{"compound": "a free-standing (201) film of 12 cation layers cut from antipolar orthorhombic (Pbca) Hf0.5Zr0.5O2", "system": "indexed on a 10.0 × 5.2 × 5.1 Å cell, Hf and Zr in alternate planes, bare", "method": "r2SCAN+rVV10", "remark": "not checked against measurements", "mean QTAIM charge of the cations in cation plane 1 from the surface (top and bottom averaged) [e]": 2.59, "mean QTAIM charge of the cations in cation plane 2 from the surface (top and bottom averaged) [e]": 2.66, "mean QTAIM charge of the cations in cation plane 3 from the surface (top and bottom averaged) [e]": 2.66, "mean QTAIM charge of the cations in cation plane 4 from the surface (top and bottom averaged) [e]": 2.67, "mean QTAIM charge of the cations in cation plane 5 from the surface (top and bottom averaged) [e]": 2.67, "mean QTAIM charge of the cations in cation plane 6 from the surface (top and bottom averaged) [e]": 2.67}
{"compound": "gas-phase protonolysis TS for WOCl₄ + CH₃SH → WO(CH₃S)Cl₃ + HCl", "system": "reaction path with spin multiplicity 1", "method": "ωB97X-D3(BJ)", "length of the forming H–Cl bond [Å]": 1.53, "Mayer bond order of the developing hydrogen–chlorine bond": 0.49}